tetragonal MgAg₆Al (P4/mmm), Al-site Hg (Hg_Al), 1 out of 4 / DFT (LDA) / density of electronic states g(E) within roughly 0.4 eV on either side of the Fermi level: 0.286 states/eV per atom
hexagonal Sr₃Ca₂Sb₃ (P6₃/mcm), neutral antisite Sr on the Ca sublattice (Sr_Ca), periodic cell with 32 atoms / r²SCAN-L / density of electronic states g(E) within roughly 0.4 eV on either side of the Fermi level: 0.292 states/eV per atom